r2SCAN shifted to the HSE06 gap predicts that BaMnGe2S6 (C2/c) has a static index of refraction (electronic only) of 2.41, a clamped-ion dielectric permittivity ε(∞) of 5.79, a refractive index n (λ = 589 nm) of 2.56, an optical birefringence (λ → ∞) of 0.092, a birefringence Δn at 589 nm of 0.119 and a threshold energy for direct absorption of 1 per micrometer of 2.70 eV.
r2SCAN shifted to the HSE06 gap with spin–orbit coupling predicts that YBiTe3 (P2_1/m) has a calculated blueshift of the absorption onset from the bandgap of 0.33 eV, a threshold energy for direct absorption of 10 per micrometer of 1.26 eV, a direct optical absorption coefficient α at λ = 589 nm of 24 per μm and a photovoltaic efficiency limit of a 0.5 μm film from direct optical transitions of 15.8 %.
DFT-r2SCAN predicts that Au12Zn6In (R-3) has an Au 5d partial density of states at the Fermi level per eV per Au atom of 0.069, a Zn 3d partial density of states at the Fermi level per eV per Zn atom of 0.005, an In 5s partial density of states at the Fermi level per eV per In atom of 0.11 and an In 5p partial density of states at the Fermi level per eV per In atom of 0.44.
DFT-r2SCAN predicts that La2Ni3Ge (P-6m2) has a ΔH_f of -0.50 eV/atom.
DFT-r2SCAN gives Sr2RhZn (Amm2) a spectral position of the reflectivity minimum of 460 nm and a R at the reflectance dip of 49 %.
DFT-r2SCAN gives Ca2ZnGe2 (C2/m) an elastic constant C44 of 43.9 GPa, an elastic constant C55 of 44.0 GPa, an elastic constant C66 of 38.7 GPa, an elastic constant C15 of -0.3 GPa, an elastic constant C25 of 5.7 GPa and an elastic constant C35 of -2.4 GPa.
DFT-r2SCAN predicts that Ti4Mn3Al (P4/mmm) has a mean imaginary part of the interband dielectric function from 800 to 2500 nm of 32.
Measurements on ZrS2 (P-3m1) find a cohesive energy of 5.98 eV per atom (heats of formation) and a density of 3.82 g/cm³ (pycnometry). DFT-r2SCAN gives ZrS2 (zirconium(IV) sulfide) (Fd-3m) an E_hull of 8 meV per atom, an atomisation energy per atom of 5.65 eV/atom and a density of 3.60 g cm⁻³.
r2SCAN+rVV10 predicts that C9H27Ge4 (R-3) has a conduction-band density-of-states effective mass of 1.3 m₀, an effective density of states at the conduction band edge at 300 K of 3.6e+19 cm⁻³, an E_CB2 − E_CB1 of 0.21 eV, a m_h of 22 m₀, a hole DOS mass m_dh of 18 m₀ and a N_v at 300 K of 1.9e+21 cm⁻³.
r2SCAN+rVV10 gives C6H13Cl3CoN2 (P21) a 2p-projected electron count per C site in the occupied bands of 2.8, a mean energy of the filled carbon 2p states measured from the valence band edge of -6.07 eV, a 3p-projected electron count per Cl site in the occupied bands of 5.6 and a mean energy of the filled chlorine 3p states measured from the valence band edge of -2.57 eV.
r2SCAN+rVV10 predicts that Tl3YSe3 (P2_1/m) has a 6s-projected electron count per Tl site in the occupied bands of 1.8, a mean energy of the filled thallium 6s states measured from the valence band edge of -4.68 eV, a 6p-projected electron count per Tl site in the occupied bands of 1.1, a 4d-projected electron count per Y site in the occupied bands of 1.8, a 4p-projected electron count per Se site in the occupied bands of 4.6 and a mean energy of the filled selenium 4p states measured from the valence band edge of -1.99 eV.
r2SCAN+rVV10 shifted to the HSE06 gap predicts that NaLuTe2 (R-3m) has a refractive index at 589 nm (E ⊥ c) of 2.92 and a refractive index n in the crystallographic c direction at λ = 589 nm of 2.65.
DFT-r2SCAN predicts that Sc2Ru2C3 (C2/m) (remark: metallic, and in good metals electrons carry most of the heat) has a B/G of 1.97, a longitudinal sound velocity of 6.98 km s⁻¹, a S-wave velocity V_S of 3.85 km s⁻¹, a v_m of 4.29 km s⁻¹, a θ_D of 549 K and a lower limit of lattice thermal conductivity of 1.5 W m-1 K-1.
DFT-r2SCAN predicts that SrScRh2 (P4/mmm) has a nearest-neighbour Sc–Rh distance of 2.76 Å and a nearest-neighbour Sr–Rh distance of 3.15 Å.
DFT-r2SCAN predicts that VMnCoGa (P-43m) has a principal EFG component V_zz at the V site of -0.45 ×10²¹ V/m², a η_Q(V) of 0.00, a magnitude of C_Q(V) of 0.570 MHz, a highest V NQR frequency of 0.122 MHz, a principal EFG component V_zz at the Ga site of -0.35 ×10²¹ V/m² and a η_Q(Ga) of 0.00.
DFT-r2SCAN predicts that LaAu5In (I-4m2) has a La 5d partial density of states at the Fermi level per eV per La atom of 0.95, a La 4f partial density of states at the Fermi level per eV per La atom of 0.15, an Au 5d partial density of states at the Fermi level per eV per Au atom of 0.076, an In 5s partial density of states at the Fermi level per eV per In atom of 0.081 and an In 5p partial density of states at the Fermi level per eV per In atom of 0.40.